Calculated properties

* rutile TiO2 with 2 Y for Ti and 1 O vacancy in 8 formula units, lowest arrangement found, (110) film at +2% biaxial strain, space group Imm2: r2SCAN+rVV10 (remark: not checked against measurements; for one orientation of the dopants) mean bond length of Ti 1.925 Å, shortest bond of Ti 1.766 Å, effective coordination number of Ti 4.9, largest displacement of Ti from its ideal site 0.44 Å, mean bond length of Y 2.258 Å, shortest bond of Y 2.231 Å
* anatase TiO2 co-doped with 1 Pb on Ti and 2 F on O sites per 8 formula units, lowest in energy of the arrangements tried, relaxed to σij = 0, P-42m space group: r2SCAN+rVV10 (remark: not checked against measurements) mean bond length of Ti 1.922 Å, shortest bond of Ti 1.822 Å, effective coordination number of Ti 5.7, largest displacement of Ti from its ideal site 0.29 Å, mean bond length of Pb 2.505 Å, shortest bond of Pb 2.498 Å